Compound  Symmetry  System  Theory  Result
Sn2Mg3O7  Cmc21, #36  -  r2SCANh  net magnetization 0.00 μB/atom
Sr3Cu4Sb4  C2/m  -  r²SCAN  E_form -0.65 eV per atom
Hf2NS  P63/mmc, #194  -  r²SCAN  cell volume per atom 14.3 A^3/atom
ordered NiGe0.75Si0.25  P21/m, #11  -  r²SCAN  rigidity modulus 75 GPa; E-modulus 195 GPa
Sc3NCl3  R-3, #148  -  r2SCAN, from the optical spectrum  free-carrier plasma energy 1.89 eV
MoYN3  C2/c, #15  -  r²SCAN  E_form -1.12 eV per atom
ordered Mg0.25Cd0.75Se  P-43m, #215  -  r2SCAN+rVV10  κ_L along a at 300 K (BTE, r2SCAN) 4.73 W/m-K; κ_lat,b (300 K, BTE, r2SCAN) 4.73 W/m-K; lattice contribution to the c-axis thermal conductivity at 300 K from Boltzmann transport theory at the r2SCAN level 4.73 W/m-K; cutoff MFP giving half of the total lattice thermal conductivity at 300 K by the BTE with the r2SCAN meta-GGA 100.6 nm; κ_L (avg., isotopically pure, 300 K, r2SCAN-BTE) 4.80 W/m-K; fractional four-phonon contribution to the inverse lifetime of heat-carrying phonons at 300 K from Boltzmann transport theory at the r2SCAN level 26.0 %
Ta7W5  Cmmm  -  Eliashberg theory (on r2SCAN's linear response, with PBEsol's spin-orbit correction)  λ × mean-squared phonon energy from r2SCAN (SOC correction included, if any) 133 meV²; logarithmic average phonon frequency ω_log 14.9 meV
R-niobium pentoxide  -  -  r²SCAN  average O 1s screening shift 1.26 eV
BiGe4Te5  Immm  -  r²SCAN  transport spin polarization (negative if minority spins dominate) 0.00 %; minimum plasma frequency over all directions 3.67 eV; free-carrier plasma frequency along the direction where it is highest 4.68 eV; ρ × λ 23.9 10⁻¹⁶ Ω m²; best-axis ρλ product 20.1 10⁻¹⁶ Ω m²; product of bulk resistivity and mean free path along the least favourable axis 26.6 10⁻¹⁶ Ω m²
LiBa3Zr5Ta3O21  Cmc21  (100) surface  r²SCAN  specific surface energy 1.15 J/m2
MnMgTe2  I-42d, #122  -  PBEsol+U, on the structure from r2SCAN  high-frequency relative permittivity 6.12
GaCa3N3  P63/m, #176  -  r²SCAN  E_form -0.96 eV per atom
PdCuO2  Pmna, #53  -  r²SCAN  bulk modulus B 174 GPa
AlZn3Sr3  Cmcm, #63  -  r²SCAN  cell volume per atom 27.5 A^3/atom
VGa3O7  R3m, #160  -  an optimally tuned hybrid with spin-orbit coupling  theoretical VBM–CBM gap 5.88 eV
CuPtSr2  R3m, #160  -  the Boltzmann equation for a metal (on r2SCAN's electron-phonon coupling, with PBEsol's spin-orbit correction)  electron MFP at 300 K (r²SCAN, incl. SOC correction if any) 13.0 nm; resistivity due to electron-phonon scattering at 300 K 15.13 μΩ cm; electrical resistivity of a square nanowire 8 nm wide at 300 K (r2SCAN, with any SOC correction) 29.2 μΩ cm; Drude relaxation time at 300 K (r2SCAN, with any spin-orbit correction) 20.4 fs; resistivity anisotropy ρ_max/ρ_min (r2SCAN, with any spin-orbit correction) 1.27; phonon-limited resistivity at 300 K along the most conductive direction (r2SCAN, with any spin-orbit correction) 14.06 μΩ cm
AgHo2O4  Cmce, #64  -  r2SCAN with the gap of HSE06, with independent particles  imaginary part of the film's refractive index at 248 nm 0.33; index of refraction of the film at 248 nm 1.75
cotunnite-type CaH2  Pnma  -  HSE  theoretical VBM–CBM gap 4.04 eV
GaCo4Ti3  R-3m, #166  -  r²SCAN  bulk modulus B 174 GPa
MgGaO4B  Pnma, #62  temperature: 900, bands: hse06, doping: 19  r2SCAN's bands fitted to HSE06's (with spin-orbit coupling)  signed HSE06+SOC energy gap of the underlying bands (negative = overlap) 5.29 eV
CdAg2SiSeS3  Cm, #8  -  MPB, on r2SCAN+rVV10 with the gap of HSE06  minimum waveguide pitch (two guides, λ = 1550 nm) 1642 nm
(001)-oriented ZnCa3 surface  Cmcm, #63  -  r²SCAN  specific surface energy 0.54 J/m2
TlPbCuAs2S5  P-1  -  HSE06, with r2SCAN's spin-orbit correction  theoretical photodiode band gap 2.09 eV